NbV4W5 (P4/mmm) / GGA-PBEsol / bulk elastic modulus: 260 GPa
BaHCl<sub>2</sub> (P2/m) / PET-MAD-S 1.6 (machine-learned potential) / bulk elastic modulus: 33 GPa
Cu<sub>12</sub>Al<sub>3</sub>Sn (P-6m2) / PET-OMat-S (machine-learned potential) / bulk elastic modulus: 124 GPa
InAlBSb<sub>3</sub> (Imm2) / PET-MAD-S 1.6 (machine-learned potential) / bulk elastic modulus: 58 GPa